Computed values

| crystal | case | method | remark | migration barrier in the easiest direction minus the bulk's [eV] | migration barrier in the easiest direction minus the bulk's, plus the segregation energy [eV] |
|---|---|---|---|---|---|
| diffusion of the Si self-interstitial along the coincidence interface of B20 CoSi(001) with TiN(001) | 4:9 surface unit cells, twist angle 0°, in-plane strain in TiN of -2.4% and -2.4% | r2SCAN | this method missed its lab check; an idealized interface; the host has moments that may be an artifact; not relaxed in its magnetic state; the defect's lowest form includes an antisite, and might come apart; r2SCAN probably overstates its magnetism; the interface was relaxed in a higher electronic state | 1.26 | -3.33 |